Computed values

Formula; Symmetry; Method; Remark; Result
Mn5Co6Cd; Cmmm; BEEF-vdW; -; magnetization M 1.61 μB/atom
CuPt8; I4/mmm; PBEsol; -; atomic volume 14.7 Å³/atom
NaAg2GaCl6; R3; PBEsol; -; total (electronic + ionic) dielectric constant 10.2
Al4PAsSb2; I-42m; PET-OMat-S (machine-learned potential); without LO-TO splitting; highest Γ-point phonon frequency 385 cm⁻¹